Computed values

At the DFT-LDA level, La₂O₃(0001) surface (#164) (film thickness 5.9 Å) shows a mean nearest-neighbour distance of 2.390 Å, a height difference between the highest and lowest nuclei in the film of 4.066 Å and a shortest interatomic distance d_min of 2.320 Å.

At the r²SCAN level, Al₂PSb(112̄0) surface (#156) (film thickness 18.4 Å) shows a mean nearest-neighbour distance of 2.434 Å, a height difference between the highest and lowest nuclei in the film of 17.50 Å and a shortest interatomic distance d_min of 2.303 Å.

At the GGA-PBE level, Ru₂PSb(100) surface (#31) (film thickness 4.7 Å) shows a mean nearest-neighbour distance of 2.385 Å, a height difference between the highest and lowest nuclei in the film of 3.756 Å and a shortest interatomic distance d_min of 2.277 Å.

According to GGA-PBEsol, a (10-10) film of Ta2WN3 (about 9 Å thick (on the ordered crystal's own axes), with C for the outermost N) has a mean nearest-neighbour distance of 2.018 Å, a thickness between the outermost atoms of 7.945 Å and a separation between a replacement atom and the closest atom in the rest of the thin film of 1.949 Å.

According to GGA-PBEsol, the (110) facet of galena (PbS) (#225) (film thickness 10.4 Å) has a mean nearest-neighbour distance of 2.831 Å, a height difference between the highest and lowest nuclei in the film of 8.123 Å and a shortest interatomic distance d_min of 2.801 Å.

According to r²SCAN, the (110) surface of TiRuTe (F-43m) (8.6 Å film) has a mean nearest-neighbour distance of 2.513 Å, a height difference between the highest and lowest nuclei in the film of 6.996 Å and a shortest interatomic distance d_min of 2.356 Å.

At the DFT-LDA level, the (10-10) surface of wurtzite AlP (P63mc) (16.6 Å film) shows a mean nearest-neighbour distance of 2.328 Å, a height difference between the highest and lowest nuclei in the film of 14.81 Å and a shortest interatomic distance d_min of 2.244 Å.

At the PBE+D3(BJ) level, a two-dimensional (2D) nanosheet of beta-GaSe (1 ML) shows a mean nearest-neighbour distance of 2.462 Å, a thickness between the outermost atoms of 4.817 Å and a lattice parameter a of 3.770 Å.

At the GGA-PBE level, the (110) surface of NaBi (P4/mmm) (9.7 Å film) shows a mean nearest-neighbour distance of 3.279 Å, a height difference between the highest and lowest nuclei in the film of 7.642 Å and a shortest interatomic distance d_min of 3.183 Å.

At the GGA-PBE level, the (010) facet of herzenbergite (SnS) (film thickness 6.0 Å) shows a mean nearest-neighbour distance of 2.515 Å, a height difference between the highest and lowest nuclei in the film of 3.792 Å and a shortest interatomic distance d_min of 2.429 Å.

According to GGA-PBE, NaCuO₂(100) surface (#12) (film thickness 11.5 Å) has a mean nearest-neighbour distance of 1.984 Å, a height difference between the highest and lowest nuclei in the film of 9.226 Å and a shortest interatomic distance d_min of 1.851 Å.

At the GGA-PBE level, a two-dimensional (2D) nanosheet of SnGeTeSe₃ shows a mean nearest-neighbour distance of 2.682 Å, a thickness between the outermost atoms of 3.373 Å, a lattice parameter a of 3.745 Å, a unit-cell edge length b of 6.711 Å, an average distance between Se and its 3 nearest neighbours of 2.683 Å and an average distance between Te and its 3 nearest neighbours of 2.888 Å.

At the GGA-PBEsol level, anti-NiAs-type NbN(101̄0) surface (film thickness 5.1 Å) shows a mean nearest-neighbour distance of 2.113 Å, a height difference between the highest and lowest nuclei in the film of 3.764 Å and a shortest interatomic distance d_min of 2.098 Å.

According to GGA-PBE, the (110) surface of zinc-blende CdS (F-43m) (10.5 Å film) has a mean nearest-neighbour distance of 2.522 Å, a height difference between the highest and lowest nuclei in the film of 8.686 Å and a shortest interatomic distance d_min of 2.484 Å.

At the GGA-PBE level, the (110) surface of Fe2Ni (I4/mmm) (3.5 Å film) shows a mean nearest-neighbour distance of 2.416 Å, a height difference between the highest and lowest nuclei in the film of 1.675 Å and a shortest interatomic distance d_min of 2.394 Å.

At the GGA-PBE level, Ti₂CoNiSi₂(100) surface (#31) (film thickness 3.7 Å) shows a mean nearest-neighbour distance of 2.333 Å, a height difference between the highest and lowest nuclei in the film of 2.350 Å and a shortest interatomic distance d_min of 2.258 Å.